Simulation summary

Compound & Space group & Theory & Result \\
\hline
Mg3In4Bi5 & C2/m & r2SCAN+rVV10 & energy of formation -0.04 eV per atom \\
tetragonal germanium phosphide & - & r²SCAN & interband ε2 (3 eV) 21; interband ε2 (5 eV) 13 \\